Calculated properties

crystal & space group & case & method & remark & result \\
\hline
Al3InP4 & Cm, #8 & (010) surface plane, 5.9 Å thin film & r²SCAN & - & electron affinity 4.31 eV \\
Ta4MnSi & P4/mcc & - & SevenNet-l3i5 (machine-learned potential) & - & mean atomic volume 16.2 A^3/atom \\
Ti2InN & R3m & C substituting for N, 1 in 7 & BEEF-vdW & doubtful: it includes the strain energy of another functional's geometry & substitution energy E_sub 1.19 eV \\
NbCuO3 & P-1, #2 & (010) surface plane, 4.5 Å thin film & r²SCAN+D3(BJ)-ATM & - & electron affinity 4.31 eV \\
CuI & - & neutral I-on-Cu antisite in a sheet, 36-atom cell & HSE & doubtful: a label or description may not fit the structure that was computed & valence band maximum below the vacuum level 5.65 eV \\
GaTaO4 & Pbcn & (010) surface, 17.4 Å film & r²SCAN & - & E_surf 1.31 J/m² \\
magnesium orthosilicate & Fddd, #70 & substitutional Al impurity at the Si site, on 1 of 4 sublattice sites & r²SCAN & - & total spin moment ms of the cell 1 μB; maximum site-projected spin moment 0.149 μB \\
tin sesquisulfide & - & two-dimensional (2D) nanosheet & r²SCAN & - & electron affinity 4.59 eV \\